{"compound": "the gas-phase reaction Ti(OMe)4(CO) → Ti(OMe)4 + CO", "method": "PBE0-D3(BJ)", "remark": "not checked against measurements; a ligand is only loosely held", "BDE_298 [kJ mol⁻¹]": 7.5, "ΔS of reaction at T = 298 K and p = 1 bar [J/(mol K)]": 101}
{"compound": "amorphous In-Ga-Zn oxide (In:Ga:Zn = 3:1:2)", "system": "O atom (bonded to 1 In, 1 Ga and 2 Zn; 3.94 Å from the defect) at an O vacancy holding one H (charge -1; as H on metal; the missing O was bonded to 2 In, 1 Ga and 1 Zn; nearest metals Ga at 1.9 Å, Zn at 1.9 Å, In at 2.1 Å, In at 2.3 Å and In at 3.7 Å)", "method": "LAK on r2SCAN geometries", "remark": "such values missed their lab check; a learned potential made the glass; metals trap two of the electrons, and in HSE06 such forms are almost never as stable as charge +1", "¹⁷O quadrupolar coupling constant C_Q [MHz]": -2.84}